Simulation summary

formula  space group  case  functional  remark  result
In at the coincidence interface of Mo(001) with TiN(001)  -  one solute atom per 0.79 nm², matched at 8:9 surface cells, rotated by 45°, TiN strained by -0.7% and -0.7%  DFT (r2SCAN)  this method missed its lab check; an idealized interface, with no sites tried inside the TiN  Δ(2γ_int) per solute atom in the Rice-Wang model, solute on the Mo fracture surface (negative = embrittling) -1.35 eV; solute-induced change in work of separation, with the solute on the Mo side after fracture -0.27 J m⁻²
phi-AgIn<sub>2</sub>  I4/mcm  grain-boundary-free, perfectly rough surfaces (p = 0), orientationally averaged  PBEsol + a Boltzmann size-effect model  not checked against measurements; its bulk resistivity comes from a calculation that missed its lab check  film resistivity ρ at t = 5 nm, T = 295 K 18.6 uOhm cm; film resistivity ρ at t = 10 nm, T = 295 K 14.2 uOhm cm; film resistivity ρ at t = 20 nm, T = 295 K 11.9 uOhm cm; film resistivity ρ at t = 50 nm, T = 295 K 10.5 uOhm cm